r2SCAN gives Er3RhB4 [Pmmm] a shear modulus of 96 GPa and a Young's modulus of 237 GPa.